First-principles data

Compound, Space group, Case, Theory, Remark, WF [eV], experiment
(11-20)-oriented hexagonal CrMo3C2N2 surface, P-6m2, t_film = 5.6 Å, PBEsol, doubtful, 4.19, -
RhSi, -, "(010) film, film thickness ~9 Å", PBEsol, -, 4.65, -
(11-20)-oriented WC-type TaC surface, P-6m2, t_film = 6.0 Å, r2SCAN+SOC, -, 4.02, TaC (Fm-3m): work function 3.8 eV
(111)-oriented bcc Fe surface, -, t_film = 4.8 Å, RPBE, -, 3.82, "work function 4.81 eV (bcc, single crystal, (111) face, photoemission)"